Simulation summary

| Crystal | Symmetry | Case | Theory | Result |
|---|---|---|---|---|
| MgPtTeO6 | P321 | - | HSE06 hybrid DFT | net magnetic moment 0.00 μB per atom |
| ilmenite cadmium metastannate | - | wavelength: 355, thickness: 2000, diameter: 80, bias: 5, gap: HSE06, bands: semilocal | a photodiode's simulation (drift-diffusion, with HSE06's gap and AMSET on r²SCAN's bands) | photodiode bandwidth 2.76 GHz; quantum efficiency at 355 nm 94 %; bandwidth-efficiency product 2.60 GHz; saturation current density 357.5 A/cm² |